[DFT-r2SCAN] Hf3Ni4Bi4 [No. 121]: electrons per atom (filled shells, Hf 5d) = 3.1, band centre from the valence band top (filled shells, Hf 5d) = -2.36 eV, electrons per atom (filled shells, Ni 3d) = 8.9, band centre from the valence band top (filled shells, Ni 3d) = -1.99 eV, electrons per atom (filled shells, Bi 6s) = 1.6, band centre from the valence band top (filled shells, Bi 6s) = -11.37 eV
[r2SCAN+rVV10] CsRbTl2Cl4 [P2/m]: electrons per atom (filled shells, Cs 5p) = 6.0, band centre from the valence band top (filled shells, Cs 5p) = -6.81 eV, electrons per atom (filled shells, Rb 4p) = 6.0, band centre from the valence band top (filled shells, Rb 4p) = -9.45 eV, electrons per atom (filled shells, Tl 6s) = 1.9, band centre from the valence band top (filled shells, Tl 6s) = -3.13 eV
[r2SCAN+rVV10] Na3Ce2ZrSe6 [C2/m]: electrons per atom (filled shells, Ce 5d) = 1.8, electrons per atom (filled shells, Ce 4f) = 1.3, band centre from the valence band top (filled shells, Ce 4f) = -0.53 eV, electrons per atom (filled shells, Zr 4d) = 2.7, electrons per atom (filled shells, Se 4p) = 4.8, band centre from the valence band top (filled shells, Se 4p) = -3.45 eV
[r2SCAN+rVV10] C23H28NO3P [No. 1]: electrons per atom (filled shells, C 2p) = 2.9, band centre from the valence band top (filled shells, C 2p) = -4.68 eV, electrons per atom (filled shells, H 1s) = 0.7, band centre from the valence band top (filled shells, H 1s) = -5.13 eV, electrons per atom (filled shells, P 3p) = 1.2, band centre from the valence band top (filled shells, P 3p) = -6.65 eV